Calculated properties

S1 Ti1 [P-6m2] by r²SCAN => bulk modulus K 149 GPa
Hf1 Zn3 [Imma] by r²SCAN => bulk modulus K 113 GPa